First-principles data

compound & space group & case & method & remark & result \\
\hline
monoclinic NOP & Cc & - & HSE06+BSE & - & binding energy E$_{bind}$ of the lowest momentum-direct exciton 1.687 eV; lowest optically allowed excitonic transition energy 5.793 eV; n(589 nm) with excitonic effects 1.824 \\
Mn2FeGa & P4/mmm & - & DFT-PBEsol & - & heat of formation -0.05 eV/atom \\
monoclinic AsCs$_2$LiNa$_3$P & Pm & - & SG4 & doubtful & hole conductivity effective mass (directional harmonic mean) 0.987 m_e \\
cubic Ag$_4$CaPd & F$\bar{4}$3m & - & SevenNet-l3i5 (machine-learned potential) & - & aggregate compressional wave velocity V$_P$ 3.640 km s⁻¹; polycrystalline transverse sound velocity 1.774 km s⁻¹; Debye temperature (elastic) 219.2 K \\
cubic platinum diantimonide (PtSb$_2$) & Fm$\bar{3}$m & - & optB86b-vdW & - & electronic density of states near the Fermi level (within about 0.2 eV) 0.342 states/eV per atom \\
rhombohedral BiNaTe$_2$Zr$_2$ & R$\bar{3}$m & P = 3 GPa & rMS-RPBEl & - & average volume per atom 26.8 Å^3/atom \\
rhombohedral AsGa$_3$P$_3$Sb & R3m & - & PET-OMat-S (machine-learned potential) & - & lowest zone-center optical phonon frequency (negative if imaginary) 26.14 cm-1 \\
monoclinic Al$_4$IrPd & C2/m & - & MS0 & - & electronic density of states near the Fermi level (within about 0.2 eV) 0.226 states/eV per atom \\
tetragonal NiRuSc$_2$ & P4/mmm & P = 5 GPa & DFT-r2SCAN & - & lattice constant a 3.165 Å; unit cell dimension c 6.152 Å; ρ$_{calc}$ 6.729 g/cm3; ⟨d$_{NN}$⟩ 2.714 Å; shortest bond length from Ni to its first coordination sphere 2.718 Å; largest Ni–ligand distance in the first coordination shell 2.718 Å \\
tetragonal Ga$_3$LaZn & I4mm & - & DFT-HSE06 & - & electronic density of states near the Fermi level (within about 0.2 eV) 0.195 states/eV per atom \\
tetragonal AlMnSi & I4/mmm & - & PET-OMat-S (machine-learned potential) & without LO-TO splitting & highest Γ-point phonon frequency 441 cm-1 \\
orthorhombic HgMg$_3$S$_4$ & Cmmm & - & DFT-r2SCAN & - & electron band mass 0.25 m_e \\
rhombohedral CSiSnTi & R3m & - & DFT-PBEsol & - & average volume per atom 17.3 Å^3/atom \\
orthorhombic CN$_3$Zr$_4$ & Cmmm & - & DFT-r2SCAN & - & electronic density of states near the Fermi level (within about 0.2 eV) 0.291 states/eV per atom \\
Ba4CaTe5 & I4/mmm & +2.4% biaxial strain in the (110) plane, other dimensions held & DFT-PBEsol & without LO-TO splitting & highest Γ-point phonon frequency 150 cm-1 \\
tetragonal Mg$_3$Se$_5$Zn$_2$ & I$\bar{4}$m2 & - & MACE-MPA-0 (machine-learned potential) & - & average volume per atom 25.7 Å^3/atom \\